First-principles data

adsorbed CH$_{3}$OH on Ru(10$\bar{1}$5) with preadsorbed O at 8.9 atoms/nm², surface cell area 1.35 nm² by rev-vdW-DF2 (remark: the search may have missed a lower arrangement of the layer) => shortest O–Ru bond length between adsorbate and surface 2.19 Å, d$_{max}$(C-H) within the adsorbate 1.10 Å, d_C–O of the adsorbed species 1.45 Å, d_O–H of the adsorbed species 0.99 Å